compound, symmetry, case, functional, computed electronic band gap [eV]
tetragonal Ga2Ir2Gd, "I4/mmm, tetragonal", +2% uniaxial strain along [001], hybrid DFT (HSE06), 0.00